At the r²SCAN+rVV10 level, C<sub>12</sub>H<sub>14</sub>ClNO<sub>2</sub>S in No. 2 shows a C 2p orbital occupancy per atom of 2.8, an occupied C 2p band centre relative to the VBM of -4.69 eV, a H 1s orbital occupancy per atom of 0.7, an occupied H 1s band centre relative to the VBM of -5.09 eV, an O 2p orbital occupancy per atom of 4.5 and an occupied O 2p band centre relative to the VBM of -3.70 eV.
According to r²SCAN+U+rVV10, CrLiCs<sub>2</sub>I<sub>6</sub> in No. 164 has an effective mass of conduction electrons within the a–b plane of 1.6 m0.